Calculated properties

## reaction AlH(CH3)2* → Al(CH3)2* + H* on Al-terminated θ-CuAl2(001) precovered with 2.2 Me-amd per nm², 1.83 nm² cell, Me-amd: N,N'-dimethylacetamidinate
r2SCAN+rVV10//rev-vdW-DF2 results
remark: the same calculation in rev-vdW-DF2 missed its lab check on clean surfaces' barriers; the layer has a lower arrangement that the search missed; the clean surface's cell may differ in width
ETS(covered) − ETS(clean), both relative to the gas phase: -0.42 eV